We ran rev-vdW-DF2 on subsurface nitrogen occupying an interstitial position in Ru(0001) (6 N* per cell, areal density 10.5 nm⁻², weakest-binding one moved to its minimum-energy site in the first 2.15 Å under the surface, other N* staying adsorbed) (remark: this method missed its lab check on pure metals; reference state: metastable, as a structure with two adatoms bonded lies lower) and found that its energy referenced to nitrogen adsorbed on the surface is 0.51 eV. We ran BEEF-vdW on rescaled rev-vdW-DF2 geometries on interstitial N in the subsurface of Al-terminated θ-CuAl₂(001) (4 N* per cell, areal density 5.5 nm⁻², weakest-binding one moved to its minimum-energy site in the first 2.15 Å under the surface, other N* staying adsorbed) (remark: the same calculation in rev-vdW-DF2 missed its lab check on pure metals; a whole plane shifted sideways, so it may depend on the slab's size) and found that its energy referenced to nitrogen adsorbed on the surface is 0.74 eV. When N at a subsurface interstitial site of Si-terminated C54-TiSi₂(111) (axes a < b < c, the most weakly bound atom of an adsorbed layer of 4.4 N atoms/nm² (3 per cell), with the others left on the surface, most stable site 2.15 to 4.3 Å deep) is calculated with BEEF-vdW on rescaled rev-vdW-DF2 geometries (remark: the same calculation in rev-vdW-DF2 missed its lab check on pure metals; the clean surface is partly reconstructed), the energy referenced to nitrogen adsorbed on the surface is 1.94 eV. When subsurface nitrogen occupying an interstitial position in Mo(110) (N coverage 10.7 atoms/nm² (6 per cell), most weakly bound atom at its most stable site 2.15–4.3 Å below the surface, the rest staying adsorbed) is calculated with r2SCAN+rVV10 on rescaled rev-vdW-DF2 geometries (remark: the same calculation in rev-vdW-DF2 missed its lab check on pure metals; a whole plane shifted sideways, so it may depend on the slab's size), the energy referenced to nitrogen adsorbed on the surface is 0.56 eV. When interstitial N in the subsurface of Si-terminated tetragonal MoSi₂(112) (N coverage 4.8 atoms/nm² (4 per cell), most weakly bound atom at its most stable site 2.15–4.3 Å below the surface, the rest staying adsorbed) is calculated with BEEF-vdW on rescaled rev-vdW-DF2 geometries (remark: the same calculation in rev-vdW-DF2 missed its lab check on pure metals), the energy referenced to nitrogen adsorbed on the surface is 2.89 eV. We ran rev-vdW-DF2 on atomic nitrogen occupying a subsurface interstice of nickel/silicon-terminated NiSi(111) (axes b < a < c, the most weakly bound atom of an adsorbed layer of 10.4 N atoms/nm² (8 per cell), with the others left on the surface, most stable site up to 2.15 Å deep) (remark: this method missed its lab check on pure metals; a whole plane shifted sideways, so it may depend on the slab's size; metastable, as a structure with a displaced host atom lies lower) and found that its energy referenced to nitrogen adsorbed on the surface is 0.34 eV. When subsurface interstitial N under the Ir(111) surface (the most weakly bound atom of an adsorbed layer of 10.3 N atoms/nm² (6 per cell), with the others left on the surface, most stable site 2.15 to 4.3 Å deep) is calculated with r2SCAN+rVV10 on rescaled rev-vdW-DF2 geometries (remark: the same calculation in rev-vdW-DF2 missed its lab check on pure metals; reference state: metastable, as a structure with two adatoms bonded lies lower), the energy referenced to nitrogen adsorbed on the surface is 1.64 eV. When subsurface nitrogen occupying an interstitial position in Rh(111) (3 N* per cell, areal density 5.3 nm⁻², weakest-binding one moved to its minimum-energy site in the first 2.15 Å under the surface, other N* staying adsorbed) is calculated with RPBE on rescaled rev-vdW-DF2 geometries (remark: the same calculation in rev-vdW-DF2 missed its lab check on pure metals), the energy referenced to nitrogen adsorbed on the surface is 1.41 eV. We ran r2SCAN+rVV10 on rescaled rev-vdW-DF2 geometries on subsurface nitrogen occupying an interstitial position in W(110) (3 N* per cell, areal density 5.3 nm⁻², weakest-binding one moved to its minimum-energy site in the first 2.15 Å under the surface, other N* staying adsorbed) (remark: the same calculation in rev-vdW-DF2 missed its lab check on pure metals) and found that its energy referenced to nitrogen adsorbed on the surface is 2.03 eV. When subsurface interstitial N under the Al-terminated RuAl(100) surface (the most weakly bound atom of an adsorbed layer of 9.8 N atoms/nm² (7 per cell), with the others left on the surface, most stable site up to 2.15 Å deep) is calculated with RPBE on rescaled rev-vdW-DF2 geometries (remark: the same calculation in rev-vdW-DF2 missed its lab check on pure metals), the energy referenced to nitrogen adsorbed on the surface is 1.42 eV.